Calculated properties

LiPSe2 [Cc] | PET-MAD-S 1.6 (machine-learned potential) | Θ_D (elastic) 238.3 K
Li4SrN2 [I41/amd], (110) surface, 5.4 Å film | SCAN (remark: doubtful: it includes the strain energy of another functional's geometry) | surface formation energy 1.23 J m⁻²
Al2GaInN4 [No. 156], Zn_Ga defect, on 1 of 4 sublattice sites | PBEsol | lattice parameter a 3.219 Å | unit-cell parameter c 10.61 Å | mean distance between the dopant and its 4 nearest neighbours 2.021 Å | volume change per atom 0.186 %
GeSiS2O2 [C2] | MACE-MPA-0 (machine-learned potential) | Hill-averaged shear modulus G_H 21.99 GPa | Young's modulus (Voigt–Reuss–Hill average) 54.70 GPa | Γ-point frequency of the computational cell's topmost phonon branch 814.0 cm^-1 | isotropic Poisson ratio (VRH) 0.244 | longitudinal wave velocity of the polycrystalline aggregate 4.793 km/s | transverse acoustic velocity v_T in polycrystalline form 2.790 km/s
Pb4Se3Te [No. 12] | HSEsol | theoretical E_g (direct) 0.733 eV
TlAg [Pm-3m] | PBEsol | incompressibility 59 GPa
BGaP2 [No. 160], (11-20) slab, 7.0 Å thick film | GLLB-SC | theoretical band gap 1.48 eV
CoCu [P-6m2], (11-20) surface, 6.1 Å film | PBEsol | vacuum work function 4.63 eV
Heusler Ru2TiSn [Fm-3m], (110) surface, 4.4 Å film | LDA | vacuum work function 4.72 eV
Zr3TiN2 [Amm2], neutral N interstitial, 24-atom cell, from the pure elements | PBE | defect formation energy -2.73 eV
Cu [Fm-3m], (111) surface, 10.3 Å film | r2SCAN | density of states within about 0.2 eV of the Fermi energy 0.298 states/eV per atom
indium oxyfluoride [No. 70], Zn_In defect, on 1 of 8 sublattice sites | LDA | total spin moment per cell 0.927 μB | largest local spin magnetic moment μ_spin 0.179 μB
BiSbSc2Se2Te4, free-standing 2D crystal | HSE06 (remark: doubtful: it includes the strain energy of another functional's geometry) | enthalpy of mixing from the two-dimensional end members BiSb3Se2Te4 and BiSc3Se2Te4 of the same structure type -2.830 meV atom⁻¹
GaInO3 [No. 161], (11-20) slab, 10.5 Å thick film | WC | conduction band minimum below the vacuum level 5.56 eV
IrPdSi2 [Pmm2] | PBEsol | density of states within about 0.4 eV of the Fermi energy 0.303 states/eV per atom
CNTi2 [No. 166], neutral N_C defect, 32 atoms per supercell, pure elements as reference | LDA | defect formation energy -2.64 eV
AlAsNiPt [No. 31], (1 0 0) slab, 7.4 Å thick film | PBE | surface formation energy 1.17 J m⁻²
Ba2LaO6Ta [No. 12] | RPBE (remark: doubtful: it includes the strain energy of another functional's geometry) | formation energy from the elements -2.90 eV atom⁻¹
anti-Ruddlesden-Popper OSb2Sr4, (1 0 0) slab, 9.9 Å thick film | HSE06@PBE | conduction band minimum below the vacuum level 2.25 eV
BaCa3O12Ti4 [No. 229] | rigid-ion Morse (force field) | V/N 11.8 Å^3/atom
C5Hf4Ti [No. 12], Nb_Hf defect (site 2 of 2), on 1 of 12 sublattice sites | r2SCAN | ΔE_sub 0.56 eV
NbNi3 [Pmmn], (100) surface, 8.4 Å film | r2SCAN | average nearest-neighbor distance ⟨d_NN⟩ 2.493 Å | slab thickness d between the centres of the outermost atoms 6.275 Å | smallest interatomic separation 2.420 Å
Ge3Hf4O16Si [No. 215] | PBE | theoretical band gap 4.48 eV
Sc3In2N5 [C2/m], (100) surface, 9.2 Å film | PBE0+D3(BJ) | vacuum work function 5.32 eV
InN2Sc [No. 141], (0 0 1) slab, 4.5 Å thick film | PBEsol | ionisation energy 3.88 eV
silicon nitride, (0001)-oriented film, ≈7-Å-thick layer | PBEsol | conduction band minimum below the vacuum level 3.92 eV
MgZnSe2 [P3m1], (11-20) surface, 4.1 Å film | PBEsol | conduction band minimum below the vacuum level 3.34 eV
GeO4Ti [No. 88] | HSE06 | theoretical largest energy gap near the Fermi level 4.327 eV | theoretical ε(lowest unoccupied) − ε(highest occupied) 4.327 eV
Ge4Li4Nb3O20Ta [No. 6] | PBE | mean Nb–neighbor distance (5 nearest neighbors) 1.960 Å | mean Ta–neighbor distance (5 nearest neighbors) 1.966 Å
AlGa3N4 [No. 6], Pb_Al defect, on 1 of 4 sublattice sites | PBE | total spin moment per cell 0.926 μB | largest local spin magnetic moment μ_spin 0.128 μB
IrTe2 [P-3m1], sheet, 1 layer | PBE+D3(BJ) | average nearest-neighbor distance ⟨d_NN⟩ 2.662 Å | thickness between the outermost atoms 2.968 Å | lattice parameter a 3.828 Å
HfO4W [No. 31], (1 0 0) slab, 9.1 Å thick film | r2SCAN | ionisation energy 2.78 eV